| Formula | Space group | System | Theory | Result |
|---|---|---|---|---|
| NiCoGeSi | No. 11 | constrained to the PtNiGeSi lattice | DFT-PBEsol | mean nearest-neighbour distance 2.353 angstrom; mean Co-site bond distance (CN = 10) 2.577 angstrom |
| NbLuN2Br2 | - | two-dimensional structure, constrained to the ScNbN2Br2 lattice | DFT-PBEsol | mean nearest-neighbour distance 2.270 angstrom; vertical distance between the top and bottom atoms 5.954 angstrom; mean Lu-site bond distance (CN = 4) 2.212 angstrom |
| ZrTi2O6 | No. 71 | constrained to the Hf2ZrO6 lattice | DFT (r2SCAN) | mean nearest-neighbour distance 2.133 angstrom; mean Ti-site bond distance (CN = 8) 2.167 angstrom |
| IrRuPd2Ge2 | No. 187 | constrained to the Pd2RuNiGe2 lattice | DFT-PBEsol | mean nearest-neighbour distance 2.502 angstrom; mean Ir-site bond distance (CN = 11) 2.662 angstrom |
| PbZrSr2O6 | No. 123 | constrained to the Ba2ZrPbO6 lattice | DFT (LDA) | mean nearest-neighbour distance 2.254 angstrom; mean Sr-site bond distance (CN = 12) 2.970 angstrom |
| SnMn6GeC2 | No. 123 | +3% strain along [001], no Poisson relaxation | DFT-PBE | mean nearest-neighbour distance 2.091 angstrom; shortest Sn–neighbor distance in the first coordination shell 2.720 angstrom; distance from tin to the furthest atom in its first coordination sphere 2.873 angstrom |
| LiVF3 | R-3 | -4.5% biaxial strain in the (0001) plane, other dimensions held | DFT-PBEsol | mean nearest-neighbour distance 1.884 angstrom; shortest Li–neighbor distance in the first coordination shell 1.849 angstrom; distance from lithium to the furthest atom in its first coordination sphere 2.016 angstrom |
| Ru3Ag | No. 221 | constrained to the Ru3Rh lattice | DFT-PBEsol | mean nearest-neighbour distance 2.665 angstrom; mean Ag-site bond distance (CN = 12) 2.665 angstrom |
| VMoS4 | - | sheet | DFT-PBEsol | mean nearest-neighbour distance 2.348 angstrom; vertical distance between the top and bottom atoms 3.058 angstrom; unit-cell parameter a 3.139 angstrom; unit-cell parameter b 5.450 angstrom; mean V-site bond distance (CN = 6) 2.340 angstrom |
| GaTe | - | sheet, on the lattice of GaSe | DFT-PBEsol | mean nearest-neighbour distance 2.507 angstrom; vertical distance between the top and bottom atoms 5.263 angstrom; mean Te-site bond distance (CN = 3) 2.591 angstrom |
| SnSe2 | - | two-dimensional structure | DFT-PBEsol | mean nearest-neighbour distance 2.710 angstrom; vertical distance between the top and bottom atoms 3.177 angstrom; unit-cell parameter a 3.803 angstrom; mean Se-site bond distance (CN = 3) 2.710 angstrom |
| AlV2C MAX phase | - | +3% strain along [0001], no Poisson relaxation | DFT (r2SCAN) | mean nearest-neighbour distance 2.212 angstrom; shortest V–neighbor distance in the first coordination shell 2.019 angstrom; distance from vanadium to the furthest atom in its first coordination sphere 2.019 angstrom |
| NiPtCo2 | No. 12 | under biaxial strain of +3.6% in the (001) plane, other dimensions fixed | DFT-PBEsol | mean nearest-neighbour distance 2.524 angstrom; shortest Co–neighbor distance in the first coordination shell 2.482 angstrom; distance from cobalt to the furthest atom in its first coordination sphere 2.686 angstrom |
| AlSc4N5 | No. 166 | applied [11-20]–[0001] shear of +3.6% | DFT-PBEsol | mean nearest-neighbour distance 2.153 angstrom; shortest N–neighbor distance in the first coordination shell 2.070 angstrom; distance from nitrogen to the furthest atom in its first coordination sphere 2.248 angstrom |
| KCO2 | No. 55 | applied [010]–[001] shear of +3% | DFT-PBE | mean nearest-neighbour distance 1.657 angstrom; shortest O–neighbor distance in the first coordination shell 1.264 angstrom; distance from oxygen to the furthest atom in its first coordination sphere 1.269 angstrom |
| TiSiC2 | No. 186 | constrained to the ZrSiC2 lattice | DFT-PBEsol | mean nearest-neighbour distance 2.013 angstrom; mean Ti-site bond distance (CN = 4) 2.092 angstrom |
| MoO2Br2 | - | two-dimensional structure, isotropic in-plane strain of +0.5% | DFT-PBE | mean nearest-neighbour distance 2.030 angstrom; vertical distance between the top and bottom atoms 4.827 angstrom; shortest Mo–neighbor distance in the first coordination shell 1.732 angstrom |
| BiAu5 | No. 155 | +1.6% strain along [1-100], no Poisson relaxation | DFT-PBE | mean nearest-neighbour distance 2.909 angstrom; shortest Au–neighbor distance in the first coordination shell 2.886 angstrom; distance from gold to the furthest atom in its first coordination sphere 3.377 angstrom |
| AlMgPO5 | No. 14 | applied [010]–[001] shear of +1.12% | DFT-PBEsol | mean nearest-neighbour distance 1.651 angstrom; shortest P–neighbor distance in the first coordination shell 1.538 angstrom; distance from phosphorus to the furthest atom in its first coordination sphere 1.548 angstrom |
| AgNaK4Cl6 | No. 65 | applied [010]–[001] shear of +3.38% | DFT-PBE | mean nearest-neighbour distance 2.901 angstrom; shortest Ag–neighbor distance in the first coordination shell 2.723 angstrom; distance from silver to the furthest atom in its first coordination sphere 2.723 angstrom |
| WTiCN | No. 156 | -3% strain along [0001], no Poisson relaxation | DFT-PBEsol | mean nearest-neighbour distance 2.136 angstrom; shortest C–neighbor distance in the first coordination shell 2.125 angstrom; distance from carbon to the furthest atom in its first coordination sphere 2.158 angstrom |
| GaBS2 | No. 187 | under biaxial strain of +2.4% in the (0001) plane, other dimensions fixed | rev-vdW-DF2 | mean nearest-neighbour distance 2.100 angstrom; shortest S–neighbor distance in the first coordination shell 2.107 angstrom; distance from sulfur to the furthest atom in its first coordination sphere 2.286 angstrom |
| RuWP2 | No. 31 | applied [100]–[001] shear of +3% | DFT-PBEsol | mean nearest-neighbour distance 2.431 angstrom; shortest W–neighbor distance in the first coordination shell 2.439 angstrom; distance from tungsten to the furthest atom in its first coordination sphere 2.483 angstrom |
| CsSnCl2Br | P4/mmm | +3% biaxial strain in the (001) plane, other dimensions held | DFT (r2SCAN) | mean nearest-neighbour distance 3.118 angstrom; shortest Br–neighbor distance in the first coordination shell 2.930 angstrom; distance from bromine to the furthest atom in its first coordination sphere 2.930 angstrom |
| WTiBi2O8 | No. 5 | +2.4% strain along [010], no Poisson relaxation | DFT-PBE | mean nearest-neighbour distance 1.948 angstrom; shortest W–neighbor distance in the first coordination shell 1.837 angstrom; distance from tungsten to the furthest atom in its first coordination sphere 1.896 angstrom |
| CdSiN2 | No. 187 | constrained to the ZnSiN2 lattice | PBE+D3(BJ) | mean nearest-neighbour distance 1.813 angstrom; mean Cd-site bond distance (CN = 3) 1.813 angstrom |
| FeSi-type RuSi | No. 198 | +1.5% strain along [001], no Poisson relaxation | DFT-PBE | mean nearest-neighbour distance 2.407 angstrom; shortest Ru–neighbor distance in the first coordination shell 2.407 angstrom; distance from ruthenium to the furthest atom in its first coordination sphere 2.922 angstrom |
| CdZnCl4 | - | sheet, +3% biaxial strain in its plane | DFT-PBE | mean nearest-neighbour distance 2.534 angstrom; vertical distance between the top and bottom atoms 2.875 angstrom; shortest Cd–neighbor distance in the first coordination shell 2.661 angstrom; distance from cadmium to the furthest atom in its first coordination sphere 2.760 angstrom |
| SnZrSe4 | No. 115 | constrained to the ZrSnS4 lattice | DFT-PBE | mean nearest-neighbour distance 2.589 angstrom; mean Se-site bond distance (CN = 2) 2.589 angstrom |
| Y2ScInN4 | C2/m | +2% biaxial strain in the (100) plane, other dimensions held | DFT-PBE | mean nearest-neighbour distance 2.376 angstrom; shortest N–neighbor distance in the first coordination shell 2.355 angstrom; distance from nitrogen to the furthest atom in its first coordination sphere 2.474 angstrom |
| Ca2Si2Se3Te3 | No. 8 | constrained to the Ca2Ge2Se3Te3 lattice | DFT-PBEsol | mean nearest-neighbour distance 2.710 angstrom; mean Si-site bond distance (CN = 6) 2.882 angstrom |
| Sn3Ge2SiN8 | No. 6 | under biaxial strain of +2% in the (001) plane, other dimensions fixed | DFT (r2SCAN) | mean nearest-neighbour distance 1.881 angstrom; shortest N–neighbor distance in the first coordination shell 1.743 angstrom; distance from nitrogen to the furthest atom in its first coordination sphere 2.119 angstrom |